First-principles data

an extra K atom in amorphous Ta2O5, charge +1, mean over cells by HSE06 on r²SCAN geometries (remark: not checked against measurements; a learned potential made the glass; a lower path may be missing) => energy barrier to migrate 10 Å from the most stable site 2.79 eV
K atom dissolved interstitially in amorphous SrTiO₃, q = +1, cell-to-cell mean by PBEsol on r²SCAN geometries (remark: not checked against measurements; a learned potential made the glass; a lower path may be missing) => energy barrier to migrate 10 Å from the most stable site 1.93 eV
an extra Mo atom in amorphous SiO2 with one OH group to six Si, charge +1, mean over cells by r²SCAN+rVV10 on r²SCAN geometries (remark: not checked against measurements; the glass is a bond-switching model; a lower path may be missing; a saddle is unconfirmed) => energy barrier to migrate 10 Å from the most stable site 3.33 eV
Cu atom dissolved interstitially in amorphous ZrSiO₄, q = +2, cell-to-cell mean by DD-PBE0 on r²SCAN geometries (remark: not checked against measurements; a learned potential made the glass) => energy barrier to migrate 10 Å from the most stable site 2.09 eV
Cu atom dissolved interstitially in amorphous TiO₂, q = +1, cell-to-cell mean by DD-PBE0 on r²SCAN geometries (remark: not checked against measurements; a learned potential made the glass) => energy barrier to migrate 10 Å from the most stable site 1.17 eV
excess Na atom in borophosphosilicate glass with B/Si = 3/14 and P/Si = 2/14, q = +1, cell-to-cell mean by DD-PBE0 on r²SCAN geometries (remark: not checked against measurements; the glass is a bond-switching model) => energy barrier to migrate 10 Å from the most stable site 1.40 eV
an extra Ru atom in borophosphosilicate glass with three B and two P to 14 Si, charge 0, mean over cells by PBEsol on r²SCAN geometries (remark: not checked against measurements; the glass is a bond-switching model; an electronic state is unsure) => energy barrier to migrate 10 Å from the most stable site 1.83 eV
a-SiO₂ (1 OH : 6 Si) with a single Ru interstitial, q = 0, cell-to-cell mean by r2SCAN meta-GGA (remark: not checked against measurements; the glass is a bond-switching model; a lower path may be missing) => energy barrier to migrate 10 Å from the most stable site 2.08 eV
Na_i in a-Si:H ([H] = 10 at.%), q = +1, cell-to-cell mean by HSE06 on r²SCAN geometries (remark: not checked against measurements; a learned potential made the glass; a saddle is unconfirmed) => energy barrier to migrate 10 Å from the most stable site 1.90 eV
an extra Mo atom in amorphous GeO2, charge +1, mean over cells by PBEsol on r²SCAN geometries (remark: not checked against measurements; a learned potential made the glass; charge or spin leaves the guest in some cells; a lower path may be missing) => energy barrier to migrate 10 Å from the most stable site 4.58 eV
Al atom dissolved interstitially in amorphous HfSiO₄, q = +1, cell-to-cell mean by DD-PBE0 on r²SCAN geometries (remark: not checked against measurements; a learned potential made the glass) => energy barrier to migrate 10 Å from the most stable site 2.59 eV
interstitial Na in organosilicate glass (SiCOH) with a CH3/Si ratio of 2/3, q = 0, cell-to-cell mean by r2SCAN meta-GGA (remark: not checked against measurements; the glass is a bond-switching model; charge or spin leaves the guest in some cells) => energy barrier to migrate 10 Å from the most stable site 0.42 eV
one extra Al atom in porous carbon-doped silicon oxide (SiCOH) with two methyl groups for each three Si, q = 0, cell-to-cell mean by r2SCAN meta-GGA (remark: not checked against measurements; the glass is a bond-switching model; a lower path may be missing) => energy barrier to migrate 10 Å from the most stable site 2.49 eV
an extra Mo atom in amorphous SiOCN with 11% H, charge 0, mean over cells by PBEsol on r²SCAN geometries (remark: not checked against measurements; the glass is a bond-switching model; a lower path may be missing; an electronic state is unsure) => energy barrier to migrate 10 Å from the most stable site 2.59 eV
interstitial Y solute atom in hydrogen-containing amorphous silicon nitride (SiN:H, 20% H), q = +1, cell-to-cell mean by PBEsol on r²SCAN geometries (remark: not checked against measurements; the glass is a bond-switching model; a lower path may be missing) => energy barrier to migrate 10 Å from the most stable site 3.70 eV
Ru atom dissolved interstitially in amorphous LaAlO₃, q = 0, cell-to-cell mean by r²SCAN+rVV10 on r²SCAN geometries (remark: not checked against measurements; a learned potential made the glass) => energy barrier to migrate 10 Å from the most stable site 2.42 eV